formula & system & method & remark & Bader atomic charge q(N) in the electronic ground state [e] & Q_Bader of N (final state, incl. core-hole charge) [e] \\
\hline
(0001)-oriented β-Si₃N₄ with surface concentrations of 6.0 × 10¹⁴ NH₂/cm² and 6.0 × 10¹⁴ NH/cm² & surface N atom (bonded to H and Si, and to Hf of the adsorbate; accepting an H bond from N; 0.1 Å above the adsorbate-free surface's top heavy atom) beside the adsorbed product of the step N-Hf(NEtMe)3* + N2H4 → N-Hf(NEtMe)2(NHNH2)* + HNEtMe (earlier: Hf(NEtMe)4 binds at N-H and loses NEtMe as HNEtMe), θ = 0.67 nm⁻² & r2SCAN on r2SCAN+rVV10 geometries & the product may have lower forms & -1.80 & -1.47 \\